We ran SCAN on S3 Sc1 Zr1 (No. 188) and found that its density of states within about 0.4 eV of the Fermi energy is 0.255 states/eV per atom.

When ordered Hf0.5Ti0.5S1.5Se0.5 (No. 2) is calculated with rVV10 (remark: doubtful: it relaxed to a cell whose proportions differ from the given one's by over 8%), the density of states within about 0.4 eV of the Fermi energy is 0.206 states/eV per atom.